Task: estimate the DFT-PBEsol result for a (1 1 0) slab of Co5NbTi4 (space group P4/mmm) (8.2 Å film).
Answer: surface energy σ 2.08 J/m²

Task: estimate the SCAN result for a neutral Cs vacancy (6-fold site) in Cs3CoH6 (space group Fm-3m) (30-atom cell).
Answer: net spin magnetization integrated over the cell 1 μB and largest atomic spin magnetic moment 0.730 μB

Q: What does optB88-vdW give for Cd substituting for Al in Rh6Al2B (space group Fm-3m) (1 in 8)?
A: The DOS near E_F (about ±0.4 eV) is 0.762 states/eV per atom.

Task: estimate the N12 result for the (010) surface of Y3Ru2Ge4 (space group C2/m) (8.6 Å film).
Answer: DOS near E_F (about ±0.2 eV) 0.696 states/eV per atom

Task: estimate the DFT-PBEsol result for a (1 1 0) slab of Al4Ni3Rh (space group P4/mmm) (10.2 Å film).
Answer: DOS near E_F (about ±0.2 eV) 0.510 states/eV per atom

Task: estimate the MACE-MPA-0 (machine-learned potential) result for Nb on the Ta site in Mo6VTa (space group P4/mmm) (1 in 4).
Answer: substitutional energy 0.13 eV

Task: estimate the DFT-r2SCAN result for a (0 1 0) slab of SnZn2As3 (space group Cc) (12.2 Å film).
Answer: surface energy σ 0.71 J/m²

Task: estimate the DFT (LDA) result for Sn on the Bi site in BiYLi2Te4 (space group P2/m) (1 in 4).
Answer: theoretical largest spacing between adjacent energy levels near the Fermi level 0.890 eV and theoretical energy gap between occupied and unoccupied states 0.000 eV

Task: estimate the DFT-HSE06 result for BaMg2N2O8 (space group P-3).
Answer: theoretical band gap 6.57 eV

Q: What does DFT-PBEsol give for CuAg2Mg (space group I-4m2)?
A: The B_0 is 101 GPa.

Task: estimate the DFT-PBEsol result for a (1 1 0) slab of AlZnCuPd (space group F-43m) (6.3 Å film) (remark: doubtful: the k-mesh, or the interpolation on it, may be too coarse).
Answer: work function Φ 4.80 eV

Q: What does DFT-r2SCAN give for N on the O site (site 1 of 2) in VCa5O6 (space group C2/m) (1 in 24) (remark: not the ground state)?
A: The substitutional energy is 3.86 eV.

Task: estimate the DFT-r2SCAN result for Ni substituting for Si (site 2 of 3) in Mg9Si5 (space group P63/m) (1 in 10).
Answer: a-axis lattice constant 7.107 Å, cell length c 12.26 Å, average distance from the dopant site to its 7 nearest neighbors 2.630 Å and relative change in volume per atom -1.211 %

Task: estimate the DFT-PBEsol result for a (11-20) slab of NiCo2Rh (space group P3m1) (5.1 Å film).
Answer: DOS near E_F (about ±0.2 eV) 1.363 states/eV per atom, spin polarization near the Fermi level -64.73 % and largest atomic spin magnetic moment 1.982 μB

Task: estimate the DFT (LDA) result for ZrNbGa (space group P4/nmm).
Answer: DOS near E_F (about ±0.4 eV) 0.830 states/eV per atom

Task: estimate the DFT (LDA) result for a (1 1 0) slab of ZrScN2 (space group P4/mmm) (11.3 Å film).
Answer: work function Φ 2.60 eV

Task: estimate the DFT-r2SCAN result for the neutral Ni vacancy (site 1 of 2) in Ni2CuGeO6 (space group R3) (40-atom cell, from the pure elements) (remark: doubtful: the cells may be in different spin or electronic states, so their differences needn't come from the stated change).
Answer: formation enthalpy 4.32 eV

Task: estimate the vdW-DF3-opt2 result for Y8C3NS4 (space group R-3m).
Answer: DOS near E_F (about ±0.4 eV) 0.153 states/eV per atom

Task: estimate the DFT-r2SCAN result for As substituting for S in Cd4SSe3 (space group Pmm2) (1 in 4).
Answer: substitutional energy 2.38 eV

Task: estimate the DFT-PBEsol result for Pd2YSb (space group P6_3/mmc).
Answer: lowest zone-centre optic mode frequency (negative when imaginary) 65.14 cm^-1

Q: What does r2SCAN+rVV10 give for Hg2Mg3Se5 (space group I-4m2)?
A: The atomic volume is 27.2 A^3/atom.

Task: estimate the PET-OMat-S (machine-learned potential) result for the (100) surface of CsCaMnCl6 (space group C2) (3.5 Å film).
Answer: surface energy σ 0.12 J/m²

Task: estimate the DFT-r2SCAN result for Sc4HfNi5 (space group P4/mmm).
Answer: a-axis lattice constant 3.143 Å and cell length c 15.89 Å

Q: What does DD-RSH-CAM give for MgZnO2 (space group I-42d) (under +0.75% of biaxial strain in the (001) plane)?
A: The theoretical largest spacing between adjacent energy levels near the Fermi level is 5.310 eV and the theoretical energy gap between occupied and unoccupied states is 5.310 eV.
Measurements on Mg0.5Zn0.5O (alloy) find a band gap of 4.5 eV (film, metastable solid solution).